First-principles data

r2SCAN meta-GGA predicts that an interstitial C atom in wurtzite aluminum nitride (P63mc, No. 186) (charge +2, atom: N with 1 C at 1.19 Å and 3 Al at 2.09 Å, 1.2 Å from the defect) has a Bader charge of N (ground state) of -1.88 e and a change in the Bader charge of N (from the perfect crystal) of 0.52 e.
r2SCAN+SOC predicts that GaZnLa (P63/mmc, No. 194) (relaxed using the r2SCAN functional) has a mean Fermi velocity of 5.04 ×10⁵ m/s.